First-principles data

NiPdSi2 [P4mm, no. 99] by PET-OMat-S (machine-learned potential) -> polycrystalline shear modulus in the Voigt-Reuss-Hill approximation 53.04 GPa, modulus of elasticity (Hill average) 143.3 GPa, elastic modulus C11 176.2 GPa, elastic modulus C12 156.4 GPa, elastic modulus C13 123.0 GPa, elastic modulus C33 300.9 GPa